1. GaPd2U (#62): r2SCAN formation energy per atom -0.62 eV atom⁻¹